Calculations on an Ag dopant on a Zn site in wurtzite zinc monoxide (space group P6_3mc) (total magnetic moment 1 μB for q = 0 and 0 μB for q = -1) with HISS (remark: such values missed their lab check) yield an emission FWHM at 0 K for electron capture in charge state 0 of 0.52 eV and a FWHM at 0 K of the luminescence from hole capture by a centre of charge -1 of 0.44 eV.

Calculations on the gas-phase dissociative ionization e⁻ + TiCl3(NHMe) → TiCl3 + NHMe⁺ (rearranged) + 2 e⁻ with ωB97M-V//ωB97X-D3(BJ) (remark: not checked against measurements; unsure, as CCSD(T) disagrees) yield a thermodynamic threshold energy at 0 K of 9.00 eV.

Calculations on CC(C)O* dissociation into CCO* and C* on Mo(321) with optB88-vdW//rev-vdW-DF2 (remark: the same calculation in rev-vdW-DF2 missed its lab check) yield an activation energy from the adsorbed reactant of 1.03 eV.

With optB88-vdW//rev-vdW-DF2, we obtain for dissociation of adsorbed C2H2 into 2 adsorbed CH on Rh(111) at an I precoverage of 4.0 nm⁻² (lateral cell area: 1.01 nm²) (remark: not checked against measurements) a surface reaction energy ΔE, each adsorbate in its own cell of -0.40 eV.

With B2GP-PLYP-D3(BJ)//ωB97X-D3(BJ), we obtain for the formation of rearranged Pd(O2CH)⁻ and neutral O2CH by DEA to gaseous Pd(O2CH)2 (remark: not checked against measurements) a thermodynamic threshold energy at 0 K of 1.78 eV.

Calculations on the aqueous cleavage of the Si-N bond of Si(NHSiH3)2(OH)-NHSiH3 (a cluster model of silicon nitride) by water (helped by HF) (3 further explicit waters, etchant at 1 mol/L, associative path) with r2SCAN-D4/SMD//B3LYP-D4 (remark: this method missed its lab check; the change with temperature is unreliable; ωB97M-V's Si-N barriers are far below those from measured etch rates) yield a log10 of the Eyring rate constant per bond (s⁻¹) at 80 °C and 1 M etchant of 2.2.

Calculations on dicarbonyl(methylcyclopentadienyl)(nitrosyl)molybdenum adsorbed on a full inhibitor layer of aniline (bound by aniline + OH* → C6H6N* + H2O; 4.5 per nm²) on a-Al2O3 (7.2 OH/nm²) (in-plane cell area 1.11 nm², pressure of the gas 10 Pa) with transition-state theory on ωB97M-V//r2SCAN+rVV10 (remark: not checked against measurements; one patch of a glass that a learned potential made; the slab has a lower form; with estimated vibrations) yield a log10(θ) at adsorption-desorption equilibrium for the intact molecule, 250 °C, reactions ignored of -8.3.

With r2SCAN on HSE06 geometries, we obtain for a vacant C site in zinc-blende carborundum (3C polytype, charge +1, spin 1/2, about Cs symmetry, nucleus: Si with 3 C at 1.86 to 1.90 Å, 3.04 Å from the atom with the most spin) (remark: the isotropic part lacks core polarization) a ²⁹Si Fermi contact term of -127 MHz and a ²⁹Si dipolar hyperfine coupling T (A∥ = a_iso + 2T) of -15.9 MHz.

With HSE06-D3(BJ)//r2SCAN+rVV10, we obtain for the etch reaction NiCl2(s) + HI(g) → NiClI(g) + HCl(g) of bulk crystalline NiCl2 (space group R-3m) (remark: only r2SCAN+rVV10 has a lab check's verdict) an energy of the overall reaction per atom removed of 2.33 eV.

Calculations on the surface reaction SiHF2_ads → SiHF_ads + F_ads on single-crystal Ru(0001) with harmonic transition-state theory on optB88-vdW//rev-vdW-DF2 (remark: the same calculation in rev-vdW-DF2 missed its lab check on barriers; further bonds break past the saddle) yield a log10(kf/s⁻¹) at 200 °C of 0.8, a log10(kf/s⁻¹) at 300 °C of 2.9 and a log10(kf/s⁻¹) at 400 °C of 4.4.

With r2SCAN+rVV10, we obtain for the reaction Si-H + NH3 → Si-NH2 + H2 of one molecule with one Si-H bond in Si40C44H60 model of a-SiC:H at 42 at% H (one representative 1.49 Å bond, attacked Si coordinated by 2 H and 2 C, leaving H by 1 Si) (remark: the glass is a bond-switching model) a calculated HOMO–LUMO gap at Γ of the initial molecule-free cell of 2.92 eV, a calculated Γ-point band gap of the supercell in the pre-reaction complex of 2.90 eV, a calculated Eg (Γ point, TS) of 2.86 eV and a calculated band gap Eg of the simulation cell (Γ point, product) of 2.89 eV.

With transition-state theory on r2SCAN-D4//ωB97M-V, we obtain for the gas-phase reaction PH2(CF3) → PH + CHF3 (remark: not checked against measurements; the program warned about an electronic state; the products need a change of spin) a log10 k_uni (s⁻¹) in the high-pressure limit at 200 °C of -18.9, a log10 k_uni (s⁻¹) in the high-pressure limit at 300 °C of -13.2 and a log10 k_uni (s⁻¹) in the high-pressure limit at 400 °C of -9.2.

Calculations on an In atom (neighbours O at 2.06, 2.11, 2.11, 2.17 and 2.36 Å; nearest metal Zn at 3.01 Å) in amorphous InGaZnO4 of low density (5.24 g/cm³) (defect-free, quenched sample 3) with r²SCAN (remark: not checked against measurements; a learned potential made the glass) yield an In 1s XPS binding energy shift (initial-state approximation) referenced to the mean of all In sites in the defect-free film of -0.17 eV.

With PW6B95-D3(BJ)//ωB97X-D3(BJ), we obtain for the reactant complex of the gas-phase reaction HN(CH3)2 + SiCl(OSiH3)3 → HCl + Si(OSiH3)3(N(CH3)2) (singlet; second reactant: a molecular model of a chloride; surface modeled: silica) (remark: not checked against measurements) a 298 K enthalpy referenced to the isolated reactants of -29.0 kJ/mol.

With LAK on r2SCAN geometries, we obtain for an In atom (bonded to 5 O at 2.08 to 2.33 Å) in amorphous indium gallium zinc oxide with an atomic ratio of In:Ga:Zn = 10:1:1 (non-defective cell, melt-quench realization 1) (remark: such values missed their lab check, which had only other elements; a learned potential made the glass) a ¹¹⁵In nuclear quadrupole coupling constant (C_Q) of 345 MHz.

Calculations on an isolated Mg⁰–Sc⁰ atom pair (energetically most favorable electronic state identified) with scalar-relativistic r2SCAN yield an excitation energy from the lowest to the next electron configuration found at 0.15 Å of 0.69 eV, an excitation energy from the lowest to the next electron configuration found at 0.2 Å of 0.51 eV, an excitation energy from the lowest to the next electron configuration found at 0.25 Å of 0.26 eV, an excitation energy from the lowest to the next electron configuration found at 0.3 Å of 0.06 eV, an excitation energy from the lowest to the next electron configuration found at 0.35 Å of 0.36 eV and an excitation energy from the lowest to the next electron configuration found at 0.45 Å of 0.64 eV.